normal spinel magnesium aluminum oxide, Ir<sub>Mg</sub> center by DFT (r2SCAN) → Bader charge of the Ir atom in charge state +3 1.89 e, Bader charge of the Ir atom in charge state +2 1.64 e, Bader charge of the Ir atom in charge state +1 1.35 e, Bader charge of the Ir atom in charge state 0 0.99 e, Bader charge of the Ir atom in charge state -2 -0.28 e, Bader charge of the Ir atom in charge state -3 -0.89 e
cristobalite-like germanium diselenide [I-42d], Ir<sub>Ge</sub> center by r2SCAN+rVV10 → Bader charge of the Ir atom in charge state +1 0.22 e, Bader charge of the Ir atom in charge state 0 0.21 e, Bader charge of the Ir atom in charge state -1 0.23 e, Bader charge of the Ir atom in charge state -2 0.23 e, Bader charge of the Ir atom in charge state -3 0.20 e
zinc-blende gallium antimonide, Ir<sub>Ga</sub> center by r2SCAN+rVV10 → Bader charge of the Ir atom in charge state +1 -0.69 e, Bader charge of the Ir atom in charge state 0 -0.75 e, Bader charge of the Ir atom in charge state -1 -0.81 e